## CaCu3V4O12 [R-3]
r2SCAN+U results
shear modulus G: 119 GPa
tensile modulus: 305 GPa

## MgGa2As2Se4 [R-3m]
r2SCAN+rVV10 results
magnetic moment: 0.0 Bohr magnetons per atom

## La6YCd [P-62c]
DFT (r2SCAN) results
magnetic moment: 0.0 Bohr magnetons per atom

## LiSr4Mg7ON7 [P3m1]
DFT (r2SCAN) results
shear modulus G: 73 GPa
tensile modulus: 176 GPa

## Si31C33 [P-43m]
hybrid DFT (HSE06) results
calculated band-gap energy: 2.2 eV

## In4P2Te2Se [Imm2]
r2SCAN+rVV10 results
enthalpy of formation: -0.4 eV/atom

## La4O4(O2)3 [C2/m]
r2SCAN+rVV10 results
mass density: 5.72 g/cm3
decomposition energy (negative if stable): 63 meV/atom
atomization energy per atom: 5.93 eV/atom

## YZr3In2 [P4/mmm]
DFT (r2SCAN) results
remark: the magnetic order is undecided
maximum atomic magnetic moment μ_max: 0.12 Bohr magnetons
saturation magnetisation μ_0M_s: 0.01 T
absolute spin polarisation at the Fermi level: 3 %

## CsCaWReO8 [P2/c]
DFT (r2SCAN) results
magnetic moment: 0.0 Bohr magnetons per atom

## fcc Al
Meep, on r2SCAN results
dense L/S contrast of the mask: 93.9 %
mask-induced best-focus difference between two pitches: 19.2 nm

## KIn3Se4 [I422]
hybrid DFT (HSE06) results
calculated minimum direct band gap: 2.50 eV

## Hf2(CN2)F6 [I222]
r2SCANh results
optical permittivity ε_opt: 3.22
frequency of the softest optical mode at the Brillouin-zone center: 118 cm^-1
highest Γ-point phonon frequency including LO–TO splitting: 2250 cm^-1

## IrVO4 [C2/m]
r2SCAN+U results
incompressibility: 193 GPa

## Li2BiInS4 [P2/c]
DFT (r2SCAN) results
shear modulus G: 34 GPa
tensile modulus: 84 GPa

## TiOSe [I4/m]
r2SCAN+rVV10 results
mass density: 4.88 g/cm3
decomposition energy (negative if stable): 100 meV/atom
atomization energy per atom: 5.73 eV/atom
electronic density of states at the Fermi level N(EF): 0.10 per eV per atom

## Ga2BiSb [I-42d], (116) surface
r2SCAN+rVV10 results
specific surface energy: 0.7 J/m²

## CrMoF6 [R-3], temperature: 300
Boltzmann equation in the hybrid HSE06 results
phonon ⟨Γ/ω⟩ at 300 K (HSE06, BTE): 2.07 %
coherence (tunnelling) conductivity normalised to total κL at 300 K (HSE06 + BTE): 4.31 %

## AgCu2TaSe4 [P-42m], temperature: 600, bands: hse06, carriers: holes, doping: 19
strained cells' stresses (r2SCAN) results
longitudinal elastic modulus (AMSET input): 55 GPa

## Fe3Co2Rh3 [R-3m]
DFT (r2SCAN) results
mass density: 9.60 g/cm3
decomposition energy (negative if stable): 29 meV/atom
atomization energy per atom: 5.12 eV/atom
electronic density of states at the Fermi level N(EF): 0.55 per eV per atom

## CsNdCuTe3 [P21/m]
DFT (r2SCAN) results
plasma frequency anisotropy ωp,mid/ωp,max along the principal axes: 0.48
solar-weighted absorptance of a planar surface: 74 %
−ε′/ε″ (1550 nm): 0.09
reflectance (1550 nm): 44 %
polarised reflectance contrast ΔR at 1550 nm: 34 points

## Cs7NbBi4 [Pmn2_1]
DFT (r2SCAN) results
enthalpy of formation: -0.5 eV/atom

## Co2Ga3 [P-3m1]
DFT (r2SCAN) results
remark: the magnetic order is undecided
maximum atomic magnetic moment μ_max: 0.71 Bohr magnetons
saturation magnetisation μ_0M_s: 0.23 T
absolute spin polarisation at the Fermi level: 43 %
energy gain of the FM state over the most stable alternative spin configuration: 1 meV per magnetic atom

## Sr7LaBi6Br2 [Fm-3m]
r2SCAN+rVV10 results
shear modulus G: 13 GPa
tensile modulus: 35 GPa

## Sn3TeSe2 [Pnma], temperature: 600, bands: hse06, carriers: electrons, doping: 19
strained cells' stresses (r2SCAN+rVV10) results
longitudinal elastic modulus (AMSET input): 51 GPa